When a Zn atom (neighbours O at 1.96, 1.98 and 2.03 Å; H at 1.65 Å; nearest metal In at 3.13 Å; 1.65 Å from the defect) at an O vacancy holding one H (charge -1; as H on metal; the missing O was bonded to 2 In and 1 Zn; nearest metals In at 1.5 Å, In at 1.8 Å, Zn at 2.1 Å, Ga at 3.3 Å and Zn at 3.5 Å) in a-InGaZnO4 at a low density of 5.24 g/cm³ is calculated with r2SCAN ΔSCF (remark: not checked against measurements; a learned potential made the glass; it may ionize in a larger cell; metals trap two of the electrons, and in HSE06 such forms are almost never as stable as charge +1; without the cell's charged background, about 0.2 eV higher per unit of positive charge), the core-level Zn 2p binding-energy shift (relative to its element's mean in the defect-free film) is -0.22 eV.
When BOC(CH3)(CHC(CH3)(O))* → acac* + B* on the Mo(111) surface (acac: acetylacetonate) is calculated with RPBE//rev-vdW-DF2, the activation barrier from the adsorbed reactant is 0.76 eV.
We ran r2SCAN+rVV10 on a free-standing (001) slab of polar orthorhombic (Pca21) HfO2 with 8 cation layers (polar axis c, 1×2 cell, with 1 × (O²⁻ added on the positive face and O²⁻ taken off on the negative face) per 52 Å² cell) (remark: not checked against measurements) and found that its change from the bulk in the spacing between cation layers 7 and 8 (counted from the polarization's positive face) is 7.2 %.
We ran HSE06-D3(BJ)//r2SCAN+rVV10 on the reaction Mn(acnac)2* → Mn vacancy + Mn(acnac)2(g) (acnac = 4-iminopent-2-en-2-olate) at a top Mn atom (originally bonded to 5 Cl) on (10-14) MnCl2 (1.58 nm² cell) (remark: not checked against measurements; a structure isn't fully relaxed; another spin state is close in energy) and found that its desorption energy of the etch product is 3.02 eV.
We ran r2SCAN+rVV10 on r2SCAN geometries on one impact of a neutral 25 eV Ar atom on α-quartz SiO2(0001), bare and closed by Si–O–Si bridges (incident along the normal, on a line that passes 1.66 Å from O at the top and 1.59 Å from O 0.2 Å below the top, slab at 0 K, at the moment of the greatest force on the projectile) (remark: not checked against measurements; one trajectory, not a mean) and found that its potential energy (relative to the slab at rest and the projectile far away) is 7.31 eV.
We ran HSE06 on r2SCAN geometries on an In atom (bonded to 6 O; 3.12 Å from the defect) at an O vacancy holding two H (charge +2; as one H on metal and a hydroxyl; the missing O was bonded to 2 In and 2 Ga; nearest metals Ga at 1.8 Å, Ga at 1.9 Å, In at 2.7 Å, In at 3.2 Å and Ga at 3.5 Å) in amorphous indium-gallium oxide (2:1 In:Ga) (remark: such values missed their lab check, which had only other elements; a learned potential made the glass; includes a lasting rearrangement of the glass) and found that its quadrupole coupling C_Q of ¹¹⁵In is -338 MHz.
We ran ωB97X-D3(BJ) on the homogeneous gas reaction in which RhH2F4 and BH3 swap ligands to yield RhH3F3 and BH2F and found that its B-H distance (reacting bond in the second reactant) is 1.20 Å, its B-H Mayer bond order (reacting bond in the second reactant) is 0.98 and its Hirshfeld charge on the B in the second reactant is 0.18 e.
When a C atom (bonded to 2 H, N and C; one of 3 alike) of intact adsorbed Zr(NEtMe)4 on clean m-ZrO2(-111) (coverage 0.75 per nm²) is calculated with HSE06 ΔSCF on r2SCAN+rVV10 geometries (remark: not checked against measurements), the core-level C 1s binding-energy shift (relative to C bonded to 2 H, N and C in gaseous Zr(NEtMe)4) is -0.47 eV.
We ran HSE06 ΔSCF on r2SCAN+rVV10 geometries on a surface Ga atom (bonded to 3 N, and to Cl of the adsorbate; level with the adsorbate-free surface's top heavy atom; one of 2 alike) beside intact adsorbed TiCl4 on clean (10-10)-oriented GaN surface (coverage 1.01 per nm²) (remark: its lab check passed, but had no case like this; partly dissociated, with a bond stretched by over 18%; its calibration, in a metal, may not carry over) and found that its core-level Ga 2p3/2 binding energy (from the vacuum level of the adsorbate-free surface, calibrated to one measured line) is 1121.88 eV.
We ran PBEsol on a single Ti adatom at a close-packed step of Nb(110) (remark: functionals disagree on its spin) and found that its distance to the nearest Nb atom (at the step's foot) is 2.54 Å, its Bader charge (at the step's foot) is 0.44 e and its magnitude of its Hirshfeld spin moment (at the step's foot) is 0.00 μB.
When the point defect Mo_Si in silicon carbodiimide nitride in Aea2 is calculated with HSE06, the zero phonon line (hole capture at charge -1) is 3.73 eV, the relaxation energy (hole capture at charge -1) is 1.21 eV, the mean phonon energy (hole capture at charge -1) is 88 meV, the classical barrier to nonradiative capture (hole capture at charge -1) is 1.33 eV, the emission peak if radiative (hole capture at charge -1) is 2.53 eV and the emission width at 300 K (hole capture at charge -1) is 0.79 eV.
When the point defect N_Sb in aluminum antimonide in F-43m (charge -1, 1 unpaired electron, no free-carrier scattering, 1e20 defects/cm³) is calculated with PBEsol (partly with r2SCAN force constants) + T-matrix and Boltzmann transport (remark: the same calculation in r2SCAN missed its lab check on dopants that give free carriers; the defect's scattering is probably a little low; leaves out scattering by the defect's spin or reorientation), the lattice thermal conductivity at 300 K (free paths limited by boundaries to 20 nm) is 3.18 W/(m K), the lattice thermal conductivity at 300 K (free paths limited by boundaries to 100 nm) is 5.93 W/(m K) and the lattice thermal conductivity at 300 K (free paths limited by boundaries to 1000 nm) is 11.1 W/(m K).